DFT results

Q: What does DFT-r2SCAN give for Ca$_{2}$IrCu (P4/mmm)?
A: The quadrupole coupling size (Ir) is 263 MHz and the highest NQR line (Ir) is 132 MHz.

Task: estimate the r2SCAN+SOC result for ScInS$_{3}$ (P2$_{1}$/m).
Answer: undoped Seebeck coefficient (best conducting, 900 K) -705 μV/K, undoped Seebeck coefficient (second, 900 K) -282 μV/K and undoped Seebeck coefficient (third, 900 K) 737 μV/K

Q: What does DFT-r2SCAN give for the 193Ir Mössbauer resonance in Y$_{3}$Mg$_{3}$Ir$_{2}$Al (P$\bar{6}$2m)?
A: The quadrupole splitting (Ir) is 1.91 mm/s, the field gradient Vzz (Ir) is 12.4 ×10²¹ V/m² and the field gradient's asymmetry (Ir) is 0.00.

Task: estimate the DFT-r2SCAN result for LaScIrO$_{6}$ (P$\bar{3}$1c).
Answer: magnetic moment 0.00 μB/atom

Q: What does r2SCAN with HSE06 band edges give for a Nb-on-Mo antisite in Nb$_{2}$MoO$_{8}$ (P1) (growth conditions giving the lowest defect formation energy)?
A: The formation energy with Fermi level at valence band top (charge -1) is 2.65 eV.

Task: estimate the DFT-r2SCAN result for Ba$_{6}$MgGa (I4/mmm).
Answer: elastic constant (C66) 6.4 GPa

Task: estimate the DFT-r2SCAN result for Cs$_{3}$OsO$_{5}$ (Cmcm).
Answer: field gradient Vzz (Os) -53.5 ×10²¹ V/m², field gradient's asymmetry (Os) 0.51, quadrupole coupling size (Os) 1112 MHz and highest NQR line (Os) 580 MHz

Task: estimate the r2SCAN shifted to the HSE06 gap result for Rb$_{2}$Hg$_{2}$IrO$_{6}$ (P$\bar{1}$).
Answer: direct absorption at 589 nm 9.5 per μm

Task: estimate the r2SCAN+rVV10 result for PdS$_{2}$O$_{6}$F$_{2}$ (P$\bar{3}$) (temperature: 300 K).
Answer: lattice thermal conductivity 1.9 W/(m K), isotopically pure lattice thermal conductivity 1.9 W/(m K), lattice thermal conductivity in 100 nm grains 1.5 W/(m K), lattice thermal diffusivity 0.93 mm²/s and heat capacity weighted anharmonic linewidth percent of frequency 3.0

Q: What does r2SCAN+rVV10 with HSE06 band edges give for a cubic PbF$_{2}$(110)/cubic PbSe(110) stack (remark: this method missed its lab check)?
A: The conduction offset (film less substrate) is 2.24 eV.

Task: estimate the DFT-r2SCAN result for beta-MgMoO$_{4}$ (C2/m) (temperature: 300 K).
Answer: frequency below which heat is carried (90%) 241 cm-1

Task: estimate the DFT-HSE06 result for H vacancy in C12H16CaK2N12O16 (C2/m) (site 8j at 0.18 0.31 0.17).
Answer: transition level above valence band (+1/0) 1.36 eV, transition level below conduction band (+1/0) 4.84 eV, transition level above valence band (0/-1) 1.83 eV and transition level below conduction band (0/-1) 4.37 eV

Q: What does r2SCAN+U give for Rh2O3(II)-type Fe$_{2}$O$_{3}$?
A: The best other order less best altermagnet is 22 meV per magnetic atom.

Task: estimate the DFT-r2SCAN result for Rh$_{2}$NiSn (Fm$\bar{3}$m).
Answer: states at Fermi level with spin-orbit coupling 0.53 per eV per atom

Task: estimate the DFT-r2SCAN result for TaNb$_{14}$Pt (Cmmm).
Answer: field gradient Vzz (Pt) 6.00 ×10²¹ V/m² and field gradient's asymmetry (Pt) 0.18

Q: What does DFT-r2SCAN give for Mn$_{3}$IrSi (P2$_{1}$3)?
A: The quadrupole coupling size (Ir) is 148 MHz and the highest NQR line (Ir) is 77.1 MHz.